{"formula": "AlGaAsSb", "sg": "Cm", "case": "(010) surface, 5.3-Å-thick slab", "xc": "r2SCAN+D3(BJ)", "γ_surf [J/m²]": 0.4}
{"formula": "Al3Ru5Ta2", "sg": "P-1", "case": "neutral aluminum-on-tantalum antisite defect, 30-atom supercell", "xc": "GGA-PBEsol", "N(E) within ~0.4 eV of EF [states/eV per atom]": 0.461}
{"formula": "AlAg4", "sg": "I4/m", "xc": "r2SCAN+D4", "mean atomic volume [Å³/atom]": 17}
{"formula": "Fe4CoPd2Ni", "sg": "P4mm", "case": "(110) surface, 9.4 Å film", "xc": "r²SCAN", "net magnetization [μB/atom]": 1.9}
{"formula": "Ca5Au4Ge", "sg": "P4/mmm", "xc": "TM", "N(E) within ~0.2 eV of EF [states/eV per atom]": 0.578}
{"formula": "FrLi2As", "sg": "Pmmn", "xc": "GGA-PBEsol", "effective mass of electrons [m_0]": 0.14}
{"formula": "MnK4Br6", "sg": "R-3c", "case": "neutral manganese-on-bromine antisite defect, 44-atom supercell", "xc": "PBE0", "calculated energy gap between occupied and unoccupied states [eV]": 2.051, "total magnetic moment per cell [Bohr magnetons]": 24, "largest single-site spin moment (m_max) [Bohr magnetons]": 4.574}
{"formula": "Cd3ZnSeTe3", "sg": "Pmm2", "case": "Ga substituting for Cd (next to 1 Se and 3 Te), 1 in 12", "xc": "LDA", "remark": "doubtful: it includes the strain energy of another functional's geometry", "energy of substitution [eV]": 0.6}
{"formula": "Ni2IrSb6", "sg": "P-31m", "xc": "r²SCAN", "cell parameter a [Å]": 6.672, "c [Å]": 5.040, "density [g cm⁻³]": 8.889, "average nearest-neighbour interatomic distance [Å]": 2.542, "minimum nearest-neighbour distance [Å]": 2.529}
{"formula": "Ca3LaSn12", "sg": "P4/mmm", "case": "neutral Sn-on-Ca antisite (site 2 of 2), 32-atom cell, from the pure elements", "xc": "PET-OMat-S (machine-learned potential)", "ΔEf [eV]": 2.2}
{"formula": "AlTi2", "sg": "P6_3/mmc", "case": "(10-10) surface, 7.8-Å-thick slab", "xc": "r2SCAN+rVV10", "γ_surf [J/m²]": 2.6}
{"formula": "SnGaZnSb3", "sg": "Imm2", "case": "neutral antimony-on-tin antisite defect, 30-atom supercell", "xc": "r2SCAN+SOC", "N(E) within ~0.4 eV of EF [states/eV per atom]": 0.123}